Calculated properties

formula & case & functional & remark & transition level below conduction band (0/-2) [eV] & transition level below conduction band (0/-1) [eV] & transition level below conduction band (-1/-2) [eV] \\
\hline
interstitial O$_{2}$ molecule in InGaZnO$_{4}$ (amorphous, low density, 5.24 g/cm³) & void-adjacent site where it sits as triplet O$_{2}$ in charge state 0, neither O bonded to a metal & r2SCAN & a learned potential made the glass; not checked against measurements, and a related check on crystals missed; one site in one model & -0.02 & -0.08 & 0.04 \\